Relaxed structures from a DFT study of the reaction S-S + CH3OH → S-OCH3 + H-S of one molecule with one S-S bond in amorphous GeS2

They can include metastable forms, forms that only their symmetry keeps from distorting, and reference structures, such as a clean host or a free molecule. Many lattices were held, and may come from another functional. Learned potentials proposed many of the starting structures, and made any amorphous part.

A cell of the film with the gas or its products, at a minimum along the reaction's path (1 C, 34 Ge, 4 H, 1 O and 68 S atoms), relaxed in r2SCAN+rVV10:
108
Lattice="14.9965 0.2922 0.1177 0.3114 13.8391 -0.1146 0.1406 -0.1104 13.7035" pbc="T T T"
S 12.198 0.422 0.255
Ge 11.602 5.311 0.3
S 3.266 3.593 0.394
Ge 1.624 1.659 0.491
S 12.631 10.514 0.54
S 1.584 10.002 0.62
S 6.119 5.511 0.785
S 8.735 1.85 0.883
S 9.559 5.522 1.118
S 3.043 13.84 1.132
Ge 14.891 4.9 1.405
Ge 12.62 12.508 1.484
Ge 10.635 1.02 1.724
S 14.958 2.709 1.856
Ge 4.775 4.208 1.994
O 9.249 9.303 1.972
S 12.932 5.634 2.089
S 4.814 8.816 2.063
Ge 9.328 3.576 2.169
S 8.214 10.596 2.152
S 1.433 5.645 2.526
Ge 5.799 6.898 2.529
S 14.604 12.647 2.508
H 8.282 7.818 2.555
H 10.93 8.379 2.649
S 5.169 2.131 2.651
S 10.826 12.928 2.726
S 5.644 12.172 2.804
S 14.29 8.877 2.918
S 11.187 2.725 3.042
C 10.301 9.217 2.959
H 10.881 10.141 2.972
Ge 6.314 10.042 3.204
S 4.476 5.555 3.731
S 7.642 7.361 3.666
S 7.945 4.194 3.77
Ge 0.369 7.009 3.949
Ge 14.455 10.902 3.883
H 9.879 9.045 3.957
Ge 6.686 2.454 4.264
S 7.778 0.55 4.471
Ge 6.422 12.94 4.736
S 1.245 11.053 4.961
S 12.564 11.2 5.003
S 12.182 7.304 5.24
S 2.088 7.571 5.25
S 6.068 9.886 5.45
S 13.916 6.3 5.502
S 4.601 13.638 5.817
S 7.464 11.321 5.868
S 1.339 1.342 6.221
S 5.878 3.236 6.202
Ge 12.496 9.329 6.209
Ge 1.182 9.301 6.317
S 9.459 2.97 6.45
S 12.867 2.51 6.563
S 10.47 9.854 7
S 2.872 4.501 7.211
Ge 7.535 2.559 7.529
S 9.288 6.335 7.474
S 14.272 9.216 7.585
Ge 14.565 1.603 7.718
S 2.721 10.091 7.681
Ge 11.054 2.267 7.822
Ge 2.254 2.471 7.92
Ge 5.391 13.869 7.892
S 7.277 0.439 8.134
S 14.466 13.293 8.058
S 10.508 0.22 8.436
Ge 9.87 8.28 8.434
S 4.692 7.161 8.924
S 5.322 11.965 9.047
S 3.869 1.514 9.144
Ge 3.1 5.609 9.123
S 0.431 2.577 9.211
Ge 9.225 5.046 9.293
Ge 2.976 8.555 9.267
S 7.947 8.945 9.306
S 7.417 3.756 9.413
S 1.372 6.997 9.449
Ge 12.682 13.489 9.439
S 11.181 3.865 9.479
S 11.635 7.903 9.723
S 12.441 11.457 10.193
Ge 14.846 11.213 10.257
S 8.647 12.382 10.712
S 12.918 1.391 10.78
S 3.346 4.131 10.777
S 3.114 9.946 10.993
Ge 6.399 12.455 11.001
Ge 8.286 10.222 11.118
S 8.987 5.903 11.344
Ge 10.869 2.32 11.512
Ge 10.525 7.508 11.592
S 14.888 8.921 11.921
S 6.269 10.429 12.005
S 1.747 1.308 12.068
S 5.338 0.323 12.219
S 15.105 12.53 12.254
Ge 2.06 8.699 12.49
Ge 3.432 13.192 12.454
Ge 2.554 5.07 12.644
S 9.675 9.306 12.57
S 0.356 4.918 12.79
S 12.414 3.441 12.921
S 3.5 7.041 12.957
S 12.174 7.134 13.006
Ge 14.807 10.691 13.37

A cell of the film after the reaction (1 C, 34 Ge, 4 H, 1 O and 68 S atoms), relaxed in r2SCAN+rVV10:
108
Lattice="14.9965 0.2922 0.1177 0.3114 13.8391 -0.1146 0.1406 -0.1104 13.7035" pbc="T T T"
S 12.146 0.387 0.207
Ge 11.599 5.315 0.307
S 3.285 3.61 0.384
Ge 1.637 1.679 0.48
S 12.635 10.488 0.511
S 1.585 9.996 0.611
S 8.688 1.827 0.856
S 6.119 5.575 0.894
S 9.53 5.485 1.088
S 3.05 13.856 1.121
Ge 14.882 4.911 1.407
Ge 12.584 12.482 1.447
Ge 10.585 0.974 1.68
S 14.964 2.718 1.844
Ge 4.754 4.223 2.027
O 9.192 9.192 1.96
Ge 9.312 3.535 2.145
S 12.917 5.622 2.106
S 8.218 10.514 2.09
S 4.731 8.803 2.219
S 1.42 5.656 2.53
S 14.565 12.655 2.476
S 5.178 2.139 2.651
Ge 5.756 6.907 2.67
H 10.825 8.221 2.681
S 10.778 12.881 2.677
H 8.388 6.939 2.829
H 10.906 9.998 2.849
S 5.657 12.191 2.794
S 14.279 8.886 2.914
C 10.259 9.123 2.928
S 11.17 2.673 2.998
Ge 6.324 10.062 3.185
S 7.967 4.188 3.764
S 4.414 5.508 3.796
S 7.596 7.41 3.821
H 9.855 9.065 3.946
Ge 14.434 10.92 3.867
Ge 0.363 7.029 3.953
Ge 6.685 2.467 4.27
S 7.794 0.572 4.473
Ge 6.448 12.949 4.724
S 1.229 11.087 4.935
S 12.537 11.209 4.974
S 2.086 7.603 5.242
S 12.183 7.321 5.26
S 6.096 9.901 5.438
S 13.922 6.327 5.521
S 7.503 11.331 5.847
S 4.628 13.647 5.81
S 1.352 1.371 6.208
S 5.889 3.26 6.207
Ge 12.494 9.356 6.209
Ge 1.185 9.34 6.299
S 9.469 2.998 6.452
S 12.877 2.54 6.555
S 10.481 9.885 7.023
S 2.896 4.524 7.205
Ge 7.548 2.584 7.533
S 9.301 6.364 7.48
S 14.278 9.266 7.576
Ge 14.578 1.633 7.705
S 2.732 10.124 7.659
Ge 11.068 2.297 7.821
Ge 2.269 2.495 7.909
Ge 5.098 0.049 8.001
S 7.294 0.464 8.138
S 14.484 13.324 8.05
S 10.524 0.249 8.435
Ge 9.888 8.302 8.448
S 4.7 7.187 8.919
S 5.341 11.98 9.036
S 3.872 1.523 9.136
Ge 3.106 5.636 9.116
S 0.444 2.611 9.196
Ge 2.981 8.583 9.244
Ge 9.235 5.073 9.296
S 7.963 8.962 9.317
S 7.427 3.784 9.414
S 1.376 7.026 9.418
Ge 12.701 13.517 9.433
S 11.192 3.891 9.481
S 11.652 7.919 9.739
Ge 14.863 11.239 10.25
S 12.458 11.485 10.186
S 8.654 12.403 10.719
S 12.935 1.42 10.774
S 3.331 4.15 10.767
S 3.12 9.966 10.978
Ge 6.405 12.469 10.996
Ge 8.297 10.243 11.125
S 8.997 5.926 11.348
Ge 10.877 2.334 11.502
Ge 10.534 7.531 11.604
S 14.899 8.936 11.894
S 6.274 10.445 12.003
S 1.756 1.326 12.057
S 5.342 0.339 12.21
S 15.115 12.542 12.259
Ge 3.437 13.207 12.443
Ge 2.068 8.711 12.471
Ge 2.553 5.087 12.642
S 9.689 9.334 12.576
S 0.353 4.941 12.795
S 12.413 3.451 12.925
S 3.509 7.055 12.94
S 12.168 7.147 13.035
Ge 14.813 10.694 13.358

A cell of the film after the gas was taken out (34 Ge and 68 S atoms), relaxed in r2SCAN+rVV10:
102
Lattice="14.9965 0.2922 0.1177 0.3114 13.8391 -0.1146 0.1406 -0.1104 13.7035" pbc="T T T"
S 11.921 0.372 0.207
S 3.297 3.694 0.425
Ge 11.63 5.301 0.362
Ge 1.697 1.683 0.53
S 12.529 10.445 0.48
S 1.526 10.04 0.639
S 6.167 5.612 0.79
S 8.531 1.97 0.894
S 9.605 5.566 1.199
S 2.855 0.049 1.261
Ge 12.337 12.431 1.403
Ge 14.917 4.878 1.468
Ge 10.357 0.951 1.688
S 15.02 2.684 1.899
Ge 4.791 4.373 2.023
S 4.922 8.935 2.09
Ge 9.281 3.62 2.205
S 12.944 5.549 2.169
Ge 5.963 7.025 2.547
S 14.297 12.662 2.475
S 1.424 5.653 2.61
S 10.459 12.784 2.554
S 6.032 12.299 2.721
S 5.138 2.307 2.771
S 8.335 9.338 2.85
S 14.198 8.854 2.871
S 11.046 2.575 3.059
Ge 6.311 10.186 3.309
S 4.563 5.747 3.749
S 7.858 7.513 3.666
S 7.968 4.363 3.832
Ge 14.229 10.892 3.831
Ge 0.287 7.038 3.962
Ge 6.663 2.66 4.367
S 7.826 0.779 4.542
Ge 6.54 13.093 4.756
S 0.99 11.127 4.929
S 12.286 11.109 4.872
S 12.074 7.276 5.199
S 1.983 7.674 5.26
S 13.832 6.335 5.522
S 6.006 10.074 5.532
S 4.65 13.732 5.754
S 7.498 11.44 5.911
S 1.309 1.355 6.231
Ge 12.32 9.306 6.173
S 5.881 3.385 6.328
Ge 1.012 9.381 6.297
S 9.452 3.075 6.543
S 12.846 2.556 6.602
S 10.341 9.847 7.06
S 2.781 4.554 7.203
Ge 7.537 2.635 7.622
S 9.283 6.348 7.585
S 14.101 9.285 7.552
Ge 14.538 1.611 7.735
S 2.537 10.196 7.671
Ge 11.051 2.333 7.889
Ge 2.216 2.509 7.917
Ge 5.067 0.083 7.985
S 14.409 13.308 8.068
S 7.261 0.496 8.156
S 10.472 0.292 8.49
Ge 9.802 8.303 8.542
S 4.573 7.257 8.855
S 5.305 12.001 9.007
S 3.857 1.568 9.119
Ge 3.005 5.685 9.106
S 0.413 2.571 9.236
Ge 2.852 8.637 9.23
Ge 9.237 5.066 9.405
S 1.268 7.061 9.434
S 7.874 8.907 9.443
S 7.447 3.753 9.547
Ge 12.646 13.528 9.476
S 11.206 3.907 9.562
S 11.574 8.011 9.845
S 12.374 11.502 10.23
Ge 14.778 11.251 10.294
S 8.641 12.348 10.72
S 12.923 1.413 10.816
S 3.291 4.214 10.765
S 3.047 10.014 10.968
Ge 6.391 12.481 10.966
Ge 8.232 10.214 11.224
S 8.999 5.9 11.461
Ge 10.88 2.339 11.567
Ge 10.505 7.532 11.717
S 14.844 8.965 11.932
S 1.788 1.345 12.107
S 6.201 10.505 12.059
S 5.355 0.383 12.15
S 15.029 12.568 12.296
Ge 2.013 8.77 12.488
Ge 3.478 13.234 12.463
Ge 2.54 5.135 12.665
S 9.562 9.278 12.732
S 0.349 4.94 12.856
S 3.472 7.122 12.94
S 12.43 3.431 12.983
S 12.201 7.126 13.063
Ge 14.735 10.724 13.404

A cell of the film with the gas or its products, at a minimum along the reaction's path (1 C, 34 Ge, 4 H, 1 O and 68 S atoms), relaxed in r2SCAN+rVV10:
108
Lattice="14.9965 0.2922 0.1177 0.3114 13.8391 -0.1146 0.1406 -0.1104 13.7035" pbc="T T T"
S 11.975 0.294 0.365
S 3.195 3.546 0.533
Ge 11.548 5.214 0.503
Ge 1.564 1.608 0.629
S 12.588 10.395 0.618
S 1.527 10.021 0.715
S 5.935 5.57 0.92
S 8.525 1.78 1.029
S 9.482 5.406 1.264
S 2.99 13.788 1.255
Ge 14.826 4.818 1.607
Ge 12.431 12.366 1.58
Ge 10.392 0.848 1.829
S 14.89 2.616 1.999
Ge 4.678 4.2 2.145
Ge 9.218 3.475 2.313
S 12.857 5.494 2.32
H 10.101 8.026 2.331
S 4.335 8.748 2.41
H 10.69 9.703 2.522
S 14.407 12.587 2.613
S 1.397 5.514 2.737
Ge 5.605 6.928 2.696
S 7.732 9.339 2.696
S 10.558 12.704 2.747
S 5.119 2.129 2.811
H 11.757 8.33 2.902
C 10.729 8.692 2.936
S 5.596 12.226 2.908
S 14.385 8.77 3.039
S 11.013 2.508 3.19
Ge 5.78 10.093 3.452
S 7.547 7.51 3.633
S 7.876 4.221 3.908
S 4.428 5.483 3.937
Ge 14.359 10.821 3.982
Ge 0.396 6.928 4.167
O 10.322 8.684 4.308
Ge 6.6 2.495 4.447
H 9.608 9.329 4.436
S 7.711 0.574 4.637
Ge 6.376 12.946 4.891
S 12.419 11.05 5.003
S 1.134 11.043 5.063
S 12.214 7.099 5.391
S 2.099 7.578 5.45
S 5.748 9.952 5.695
S 14.001 6.254 5.791
S 7.35 11.222 5.935
S 4.553 13.611 5.976
Ge 12.358 9.198 6.244
S 1.256 1.28 6.381
S 5.804 3.234 6.398
Ge 1.089 9.301 6.442
S 9.385 2.969 6.623
S 12.788 2.468 6.717
S 10.469 9.856 7.263
S 2.771 4.454 7.352
S 14.153 9.246 7.648
Ge 7.474 2.554 7.715
S 9.298 6.335 7.673
S 2.585 10.126 7.839
Ge 14.478 1.548 7.875
Ge 10.981 2.243 7.988
Ge 2.163 2.426 8.072
Ge 5.332 13.84 8.064
S 14.358 13.24 8.208
S 7.212 0.429 8.311
S 10.413 0.2 8.595
Ge 9.862 8.27 8.663
S 4.58 7.145 9.014
Ge 2.988 5.596 9.249
S 5.301 11.916 9.192
S 3.775 1.462 9.303
S 0.342 2.529 9.363
Ge 2.872 8.547 9.374
Ge 9.191 5.032 9.476
S 7.927 8.892 9.545
S 7.363 3.762 9.589
S 1.266 6.989 9.553
Ge 12.579 13.449 9.6
S 11.128 3.823 9.656
S 11.608 7.893 9.985
Ge 14.742 11.184 10.361
S 12.339 11.419 10.354
S 12.843 1.343 10.937
S 3.223 4.116 10.908
S 8.611 12.325 10.922
S 3.058 9.91 11.118
Ge 6.357 12.405 11.162
Ge 8.243 10.169 11.356
S 8.957 5.849 11.545
Ge 10.805 2.276 11.687
Ge 10.487 7.456 11.832
S 14.824 8.89 12.041
S 1.691 1.277 12.203
S 6.208 10.395 12.202
S 5.282 0.285 12.351
S 15.018 12.522 12.35
Ge 1.985 8.674 12.609
Ge 3.367 13.154 12.573
Ge 2.46 5.036 12.799
S 9.597 9.232 12.838
S 0.266 4.892 12.996
S 12.369 3.372 13.088
S 3.411 7.01 13.093
S 12.119 7.064 13.26
Ge 14.747 10.684 13.469

A cell of the film after the reaction (1 C, 34 Ge, 4 H, 1 O and 68 S atoms), relaxed in r2SCAN+rVV10:
108
Lattice="14.9965 0.2922 0.1177 0.3114 13.8391 -0.1146 0.1406 -0.1104 13.7035" pbc="T T T"
S 12.152 0.343 0.469
Ge 11.605 5.194 0.474
S 3.22 3.605 0.591
Ge 1.567 1.626 0.686
S 12.586 10.45 0.815
S 6.287 5.237 0.888
S 1.564 9.949 0.852
S 9.497 5.315 1.131
S 8.677 1.68 1.153
S 2.979 13.799 1.309
Ge 14.879 4.865 1.638
H 9.777 8.29 1.637
S 5.745 8.686 1.702
Ge 12.617 12.459 1.735
Ge 10.638 0.971 1.973
S 14.909 2.668 2.058
H 7.867 12.291 2.128
Ge 4.747 4.275 2.159
Ge 9.248 3.477 2.342
S 12.901 5.594 2.28
S 8.432 11.081 2.299
Ge 6.324 6.75 2.591
C 10.019 8.344 2.701
S 14.621 12.55 2.71
S 1.43 5.556 2.795
S 4.885 2.198 2.942
H 10.556 9.268 2.927
H 10.616 7.483 3.006
S 14.272 8.769 3.134
Ge 6.586 10.198 3.119
S 10.939 12.963 3.095
S 11.151 2.739 3.217
S 5.131 11.908 3.198
O 8.796 8.416 3.486
S 4.63 5.806 3.755
S 8.136 6.967 3.928
S 7.875 4.067 3.983
Ge 14.395 10.807 4.085
Ge 0.356 6.935 4.198
Ge 6.496 2.382 4.462
S 7.475 0.408 4.583
Ge 6.121 12.803 4.974
S 12.443 11.043 5.114
S 1.138 11.01 5.205
S 6.587 9.549 5.286
S 12.152 7.163 5.477
S 2.06 7.544 5.49
S 13.914 6.21 5.752
S 7.407 11.282 6
S 4.379 13.58 6.108
S 1.225 1.307 6.444
S 5.778 3.194 6.419
Ge 12.417 9.217 6.39
Ge 1.108 9.253 6.549
S 9.357 2.825 6.633
S 12.76 2.409 6.774
S 10.385 9.745 7.163
S 2.769 4.454 7.413
Ge 7.432 2.472 7.723
S 9.168 6.247 7.665
S 14.182 9.174 7.791
Ge 14.459 1.535 7.948
S 2.641 10.069 7.905
Ge 10.948 2.157 8.03
Ge 2.142 2.434 8.143
Ge 5.255 13.81 8.143
S 7.15 0.345 8.299
S 14.392 13.215 8.283
S 10.725 13.95 8.543
Ge 9.787 8.189 8.614
S 4.618 7.124 9.11
Ge 3.017 5.58 9.313
S 5.227 11.899 9.283
S 3.752 1.47 9.384
S 0.315 2.536 9.428
Ge 9.131 4.957 9.481
Ge 2.915 8.526 9.479
S 7.883 8.883 9.513
S 7.335 3.651 9.619
S 11.084 3.773 9.667
S 1.302 6.977 9.656
Ge 12.595 13.387 9.652
S 11.563 7.795 9.887
S 12.37 11.363 10.429
Ge 14.777 11.13 10.501
S 8.581 12.317 10.925
S 12.842 1.293 10.979
S 3.27 4.106 10.965
S 3.053 9.914 11.208
Ge 6.334 12.383 11.217
Ge 8.234 10.153 11.327
S 8.895 5.842 11.518
Ge 10.83 2.255 11.747
Ge 10.466 7.413 11.764
S 14.848 8.855 12.177
S 6.217 10.357 12.221
S 1.689 1.292 12.265
S 5.283 0.257 12.434
S 15.037 12.455 12.494
Ge 3.356 13.16 12.631
Ge 2.031 8.655 12.716
S 9.657 9.234 12.75
Ge 2.518 5.051 12.842
S 0.321 4.94 13.033
S 12.459 3.364 13.065
S 3.489 7.007 13.156
S 12.106 7.046 13.194
Ge 14.765 10.62 13.629

A cell of the film after the gas was taken out (34 Ge and 68 S atoms), relaxed in r2SCAN+rVV10:
102
Lattice="14.9965 0.2922 0.1177 0.3114 13.8391 -0.1146 0.1406 -0.1104 13.7035" pbc="T T T"
S 11.834 0.271 0.337
S 3.269 3.623 0.542
Ge 11.586 5.201 0.498
S 12.443 10.345 0.603
Ge 1.683 1.607 0.654
S 1.443 9.938 0.77
S 6.153 5.527 0.891
S 8.459 1.893 1.031
S 9.566 5.475 1.336
S 3.162 13.816 1.268
Ge 12.248 12.328 1.531
Ge 14.872 4.784 1.596
Ge 10.274 0.854 1.821
S 14.999 2.591 2.025
Ge 4.759 4.323 2.139
S 4.969 8.888 2.171
Ge 9.227 3.532 2.345
S 12.897 5.442 2.305
Ge 5.978 6.963 2.632
S 14.203 12.563 2.607
S 1.363 5.571 2.744
S 10.365 12.68 2.676
S 6.076 12.239 2.824
S 5.08 2.261 2.915
S 14.107 8.763 3.002
S 8.375 9.263 2.98
S 10.982 2.47 3.195
Ge 6.354 10.126 3.409
S 4.536 5.729 3.837
S 7.87 7.437 3.772
S 7.923 4.3 3.968
Ge 14.132 10.798 3.968
Ge 0.201 6.947 4.087
Ge 6.611 2.604 4.507
S 7.796 0.738 4.677
Ge 6.535 13.027 4.872
S 12.186 11.008 5.002
S 0.888 11.043 5.068
S 11.983 7.183 5.324
S 1.892 7.587 5.389
S 13.743 6.241 5.642
S 6.017 10.003 5.627
S 4.625 13.64 5.859
S 7.496 11.377 6.027
Ge 12.232 9.208 6.308
S 1.251 1.246 6.372
Ge 0.925 9.294 6.429
S 5.834 3.314 6.475
S 12.799 2.465 6.745
S 9.404 3.003 6.684
S 10.259 9.747 7.205
S 2.706 4.457 7.325
S 9.224 6.251 7.737
S 14.015 9.187 7.684
Ge 7.491 2.547 7.759
S 2.459 10.111 7.794
Ge 14.483 1.508 7.882
Ge 11.001 2.25 8.026
Ge 2.163 2.409 8.049
Ge 5.339 13.828 7.982
S 14.342 13.206 8.206
S 7.219 0.405 8.278
S 10.411 0.21 8.62
Ge 9.735 8.208 8.695
S 4.499 7.173 8.971
S 5.27 11.906 9.118
S 3.819 1.475 9.236
Ge 2.934 5.597 9.222
S 0.368 2.465 9.379
Ge 2.779 8.552 9.353
Ge 9.184 4.968 9.554
S 1.198 6.972 9.556
S 7.806 8.802 9.597
Ge 12.577 13.433 9.61
S 7.404 3.642 9.698
S 11.159 3.821 9.703
S 11.504 7.93 10.003
Ge 14.697 11.155 10.423
S 12.292 11.408 10.36
S 12.868 1.315 10.948
S 3.231 4.128 10.881
S 8.602 12.242 10.855
S 2.968 9.929 11.092
Ge 6.351 12.393 11.08
Ge 8.17 10.115 11.371
S 8.943 5.791 11.613
Ge 10.831 2.249 11.701
Ge 10.437 7.432 11.871
S 14.771 8.865 12.059
S 1.76 1.257 12.233
S 6.133 10.427 12.184
S 5.32 0.303 12.254
S 14.95 12.468 12.427
Ge 1.939 8.681 12.613
Ge 3.455 13.152 12.588
Ge 2.487 5.049 12.783
S 9.467 9.157 12.895
S 0.297 4.845 12.983
S 12.384 3.329 13.122
S 3.409 7.039 13.058
S 12.145 7.029 13.201
Ge 14.652 10.622 13.533

A cell of the film after the reaction (1 C, 34 Ge, 4 H, 1 O and 68 S atoms), relaxed in r2SCAN+rVV10:
108
Lattice="14.6854 0.0583 -0.0755 0.0581 14.6414 -0.42 -0.0757 -0.42 13.9816" pbc="T T T"
Ge 13.414 11.915 -0.162
S 0.153 10.212 0.046
S 8.009 6.166 0.315
S 7.539 11.251 0.336
Ge 7.505 13.46 0.368
S 9.731 14.211 0.355
Ge 7.375 4.061 0.725
S 14.429 13.695 0.682
S 11.589 11.085 0.875
Ge 1.423 7.376 1.049
S 2.881 9.073 1.062
S 9.229 3.122 1.618
S 2.251 5.496 1.943
Ge 10.741 12.776 1.936
S 5.542 3.943 1.976
S 3.072 12.32 2.074
Ge 7.638 7.115 2.312
S 5.513 7.702 2.282
Ge 8.844 1.099 2.41
S 14.458 7.755 2.433
S 6.83 0.171 2.452
S 9.073 8.805 2.547
Ge 7.919 10.701 2.473
Ge 0.981 12.965 2.509
Ge 2.342 10.33 2.829
S 12.066 14.16 3.006
Ge 0.638 5.849 3.445
S 0.311 11.054 3.466
S 9.292 12.149 3.476
S 13.84 4.269 3.642
S 6.077 11.08 3.616
Ge 6.419 4.43 3.948
S 8.26 5.681 3.906
S 4.555 14.406 3.907
S 0.752 0.302 3.968
Ge 5.314 9.032 4.075
Ge 10.356 0.74 4.343
S 3.193 9.371 4.664
S 7.129 2.556 4.944
S 11.357 2.567 5.083
S 4.816 5.394 5.145
Ge 2.575 0.463 5.213
Ge 5.203 1.529 5.508
S 3.238 2.602 5.521
S 1.231 6.055 5.584
Ge 14.189 4.714 5.806
S 6.505 8.588 5.88
S 11.884 11.684 6.184
S 9.566 0.001 6.296
S 10.347 8.393 6.36
Ge 6.151 6.477 6.551
S 14.095 8.731 6.611
S 12.331 5.533 6.708
S 2.255 14.108 6.736
S 0.087 2.787 6.917
S 5.315 12.019 6.889
Ge 11.162 1.417 7.023
Ge 12.244 9.567 6.97
S 8.171 5.691 7.104
H 4.178 11.303 7.071
S 13.068 0.312 7.422
S 5.825 0.831 7.508
Ge 4.357 13.892 7.511
S 8.65 11.198 7.579
Ge 12.468 12.98 7.844
Ge 9.514 9.234 8.212
S 10.363 2.744 8.59
Ge 11.755 4.509 8.617
S 5.281 6.412 8.588
S 2.518 10.56 8.593
S 14.515 12.442 8.672
O 3.539 9.3 8.889
Ge 0.458 3.455 9.005
S 2.022 5.063 9.111
Ge 7.47 6.32 9.118
S 11.469 9.699 9.242
Ge 9.104 12.454 9.317
S 10.951 13.683 9.341
S 7.393 13.89 9.452
S 10.557 6.046 9.618
S 8.046 8.409 9.674
S 3.951 14.077 9.72
S 4.882 2.903 9.928
Ge 12.494 7.436 9.853
H 2.522 7.746 9.856
S 1.323 1.668 10.031
S 13.392 4.203 10.099
C 3.264 8.517 10.08
Ge 3.349 11.979 10.172
H 4.216 8.067 10.359
S 0.056 9.237 10.431
Ge 14.638 11.513 10.689
Ge 3.167 4.068 10.751
S 7.923 4.95 10.811
S 5.215 10.889 10.819
H 2.894 9.151 10.893
Ge 6.744 12.475 11.037
S 8.723 11.439 11.297
Ge 5.993 4.079 11.438
S 1.732 2.687 11.777
S 12.781 12.124 11.785
S 1.802 12.238 11.79
S 4.32 5.417 12.13
S 12.095 7.788 12.195
Ge 14.162 8.435 12.35
S 6.182 13.812 12.751
S 6.743 2.538 12.887
S 0.862 6.623 12.882

A cell of the film with the gas or its products, at a minimum along the reaction's path (1 C, 34 Ge, 4 H, 1 O and 68 S atoms), relaxed in r2SCAN+rVV10:
108
Lattice="14.2272 -0.506 -0.2694 -0.4962 14.2241 -0.0402 -0.2698 -0.0432 13.937" pbc="T T T"
S 3.093 6.931 -0.047
Ge 9.972 1.7 0.174
Ge 12.758 3.528 0.171
Ge 2.596 9.074 0.349
Ge 6.934 1.466 0.411
S 8.653 10.15 0.719
S 13.53 1.534 0.804
S 4.824 1.522 1.017
S -0.053 5.609 1.151
S 8.688 6.376 1.157
S 11.703 12.553 1.163
S 10.904 3.558 1.385
S 11.847 8.808 1.402
Ge 11.029 6.229 1.52
S 5.802 8.179 1.589
S 5.688 11.919 1.724
S 8.448 1.15 1.915
Ge 8.028 8.311 1.891
S 5.46 4.975 2.048
Ge 12.08 10.813 2.442
Ge -0.475 13.742 2.389
S 2.761 9.686 2.481
Ge 4.959 9.96 2.569
Ge 4.597 3.032 2.654
S 2.386 2.727 2.77
S -0.034 11.632 3.212
S 2.136 6.327 3.747
S 11.448 6.273 3.821
Ge 6.063 12.312 3.865
S 13.696 3.43 4.025
S 12.294 0.1 4.131
S 8.393 8.541 4.069
S 8.214 12.777 4.089
Ge 6.257 4.953 4.158
H 13.457 8.506 4.199
Ge 1.685 4.206 4.275
S 10.857 10.735 4.333
S 8.439 4.739 4.45
S 5.571 2.889 4.641
S 4.706 13.922 4.57
Ge 9.506 6.702 4.696
S 5.47 10.332 4.704
Ge 13.284 1.721 5.394
S 5.48 6.623 5.424
C -0.396 9.087 5.497
Ge 11.533 12.53 5.458
H 0.268 9.956 5.585
Ge 3.298 6.245 5.654
H 0.171 8.18 5.709
H 12.046 9.186 5.776
S 8.332 1.381 6.16
O 12.758 8.651 6.171
Ge 8.188 13.396 6.21
S 2.639 4.2 6.296
S 13.408 12.027 6.544
S 0.891 1.382 6.635
S 11.612 2.368 6.698
Ge 4.845 13.512 6.749
S 9.582 7.471 6.819
S 13.133 5.842 6.936
S 2.603 7.885 7.009
S 2.932 12.442 7.063
S 10.112 12.838 7.166
S 6.631 12.303 7.365
S 7.038 4.142 7.728
S -0.112 0.071 7.868
Ge 11.362 6.739 7.943
Ge 7.219 1.942 7.985
Ge 12.484 3.985 7.97
S 5.154 1.076 8.083
S 5.838 8.362 8.347
Ge 3.856 7.516 8.803
S 10.791 4.862 9.106
S 3.85 5.331 9.212
S -0.08 3.444 9.318
S 12.116 8.377 9.316
S 0.891 11.101 9.263
Ge 2.761 12.313 9.273
S 8.697 9.287 9.462
Ge 5.952 4.701 9.601
S 8.498 1.435 9.775
S 4.726 11.614 10.094
Ge 6.992 8.086 10.222
S 2.711 -0.003 10.338
S 2.756 8.458 10.49
Ge 10.469 8.837 10.733
S 5.232 2.947 10.803
S 7.348 5.948 10.818
S 13.414 0.002 11.237
S 0.258 11.266 11.202
S 0.135 6.397 11.333
Ge 7.058 1.843 11.398
Ge -0.221 4.22 11.368
Ge 4.223 9.861 11.36
Ge 0.538 13.456 11.552
S 11.958 3.407 11.959
S 10.997 10.588 12.05
S 6.127 8.988 12.062
S 9.912 7.433 12.388
S 1.406 3.234 12.536
S 6.545 0.032 12.571
Ge 0.224 1.46 13.24
S 7.776 3.1 13.162
S 3.369 10.7 13.232
Ge 0.625 6.786 13.455
Ge 10.181 9.278 13.659
S 1.055 13.951 13.701
S 0.167 8.94 13.773
